Within GGA-PBEsol, the (100) surface of BaAu2P4 (Fddd) (4.9 Å film) is found to have an E_vac − E_CBM of 3.50 eV.
Within LDA, the (010) surface of ordered In0.5Al0.5N (Pna21) (10.0 Å thick film) is found to have an E_vac − E_CBM of 4.53 eV.
A sheet of BiSbSe3 (Pmn21) (2 layers) was studied in r²SCAN+D4, where its E_vac − E_CBM equals 4.39 eV.
The (11-20) surface of KClF2 (R-3m) (8.6 Å thick film) was studied in LDA, where its E_vac − E_CBM equals 3.37 eV.
Within r²SCAN+rVV10, the (11-20) surface of InAl2NAs2 (P3m1) (3.9 Å film) is found to have an E_vac − E_CBM of 3.52 eV.
Within GGA-PBEsol, the (11-20) surface of Cs3Cl2Br (P-3m1) (9.9 Å thick film) is found to have an E_vac − E_CBM of 1.30 eV.
The (010) surface of In2AlSb3 (Imm2) (6.8 Å film) was studied in vdW-DF3-opt2, where its E_vac − E_CBM equals 4.60 eV.
The (11-20) surface of RbCoBiCl6 (P312) (6.7 Å thick film) was studied in GGA-PBEsol, where its E_vac − E_CBM equals 5.11 eV.
The (100) surface of ordered Cd0.5Hg0.5S0.5Se0.5 (Pmn21) (6.3 Å thick film) was studied in LDA, where its E_vac − E_CBM equals 4.64 eV.
Within SG4, the (11-20) surface of Sr2CuO2Br (R-3m) (6.0 Å film) is found to have an E_vac − E_CBM of 1.65 eV.
Within r²SCAN+D4, the (100) surface of K2TlPO4 (Imm2) (11.3 Å thick film) is found to have an E_vac − E_CBM of 0.96 eV.
Within r²SCAN, the (010) surface of KCNSe (Pbcm) (16.7 Å film) is found to have an E_vac − E_CBM of 1.65 eV.